cubic MgZn₃Se₄ in P-43m, barium substituting for magnesium, alloy with ordered site occupancies / r²SCAN (remark: this charge state isn't settled) / Ba–Se nearest-neighbour bond length for charge +1 2.95 Å / off-centre displacement of the Ba atom at charge +1 0.45 Å / Ba–Se nearest-neighbour bond length for charge 0 2.98 Å / off-centre displacement of the Ba atom at charge 0 0.10 Å